First-principles data

Calculations on a surface Hf atom (bonded to 4 O and 2 F, and to Cl of the adsorbate; 0.9 Å below the adsorbate-free surface's top heavy atom) beside reacted SiMe3Cl (split into C3H9Si (on O) and Cl (on Hf)) on monoclinic HfO2(001) after fluorination, with 7.6 F atoms/nm² in bridge sites (0.95 nm⁻² coverage) with HSE06 ΔSCF on r²SCAN+rVV10 geometries (remark: its lab check passed, but had no case like this; one of several forms of this termination; the surface is metastable, as it has a lower form; its calibration, in a metal, may not carry over; other products may be lower; less sure for a transition metal in a compound) yield a Hf 4f7/2 BE (vs. E_vac of the adsorbate-free surface, one-point calibration to experiment) of 23.12 eV.